DFT results

TASK predicts that a neutral barium-site vacancy (site 1 of 2) in barium yttrium iron oxide Ba3YFe2O9 (space group P-3m1, trigonal) (supercell of 30 atoms) has an electronic density of states near the Fermi level (within about 0.4 eV) of 0.301 states/eV per atom, an electron spin polarization in an energy window around EF of 4.80 %, a total spin magnetic moment of the cell of 14.08 μ_B and a largest on-site spin moment of 3.279 μ_B.